First-principles data

LaPdPtIn intermetallic (P-6m2, #187) by r2SCAN => mean Bader basin volume (La) 21.4 Å³, mean Bader basin volume (Pd) 21.7 Å³, mean Bader basin volume (Pt) 25.1 Å³, mean Bader basin volume (In) 20.2 Å³
Zr₃Cu₆Ga₅ intermetallic (Immm, #71) by r2SCAN => mean Bader basin volume (Zr) 14.8 Å³, mean Bader basin volume (Cu) 14.2 Å³, mean Bader basin volume (Ga) 16.1 Å³
NbV₃Se₂S₆ (Pmm2, #25) by r2SCAN+rVV10 => mean Bader basin volume (Nb) 12.1 Å³, mean Bader basin volume (V) 9.3 Å³, mean Bader basin volume (Se) 25.3 Å³, mean Bader basin volume (S) 23.0 Å³
Zr₂TiNiPd₃As₄ (Pm, #6) by r2SCAN => mean Bader basin volume (Zr) 13.8 Å³, mean Bader basin volume (Ti) 10.8 Å³, mean Bader basin volume (Ni) 13.3 Å³, mean Bader basin volume (Pd) 18.4 Å³, mean Bader basin volume (As) 20.8 Å³
potassium indium chloride K₃InCl₆ (P2₁/c, #14) by r2SCAN+rVV10 => mean Bader basin volume (K) 21.2 Å³, mean Bader basin volume (In) 13.4 Å³, mean Bader basin volume (Cl) 32.6 Å³
C4H6O4 (P21/c) by r2SCAN+rVV10 => mean Bader basin volume (C) 6.4 Å³, mean Bader basin volume (H) 4.2 Å³, mean Bader basin volume (O) 15.5 Å³
Rb₄AuOI (Cmcm, #63) by r2SCAN+rVV10 => mean Bader basin volume (Rb) 29.4 Å³, mean Bader basin volume (Au) 55.8 Å³, mean Bader basin volume (O) 19.9 Å³, mean Bader basin volume (I) 61.1 Å³
CuNb2S6 (C2/m) by r2SCAN+rVV10 => mean Bader basin volume (Cu) 12.5 Å³, mean Bader basin volume (Nb) 11.8 Å³, mean Bader basin volume (S) 23.0 Å³
TaAl28 (I-43m) by r2SCAN => mean Bader basin volume (Ta) 20.6 Å³, mean Bader basin volume (Al) 16.0 Å³
MnFeN2 (R3m) by r2SCAN => mean Bader basin volume (Mn) 9.3 Å³, mean Bader basin volume (Fe) 9.4 Å³, mean Bader basin volume (N) 12.2 Å³
barium cobalt rhodium arsenide BaCoRhAs₂ (I-4m2, #119) by r2SCAN => mean Bader basin volume (Ba) 26.3 Å³, mean Bader basin volume (Co) 13.3 Å³, mean Bader basin volume (Rh) 18.9 Å³, mean Bader basin volume (As) 23.1 Å³
LiMg2TcN4 (Pmn21) by r2SCAN => mean Bader basin volume (Li) 3.3 Å³, mean Bader basin volume (Mg) 5.3 Å³, mean Bader basin volume (Tc) 11.6 Å³, mean Bader basin volume (N) 18.6 Å³